Calculated properties

1. NbWS4 [P2_1/c], at 5 GPa: PBEsol density of states within about 0.4 eV of the Fermi energy 0.920 states/eV per atom
2. InS, sheet, +1.5% uniaxial strain in its plane, at right angles to a shortest lattice vector: PBEsol CBM depth below vacuum 4.53 eV